Calculated properties

Ni/Co(0001) (single adatom, 3% biaxial tensile strain)
functional: RPBE
closest Co separation at the diffusion saddle point (lowest-barrier hop): 2.27 Å
zTS − z_top(clean) for the lowest-barrier hop: 1.74 Å
q_Bader at the saddle point of the easiest hop: -0.09 e
adatom local spin magnetic moment, magnitude, by Hirshfeld analysis at the saddle of the minimum-barrier hop: 0.97 μ_B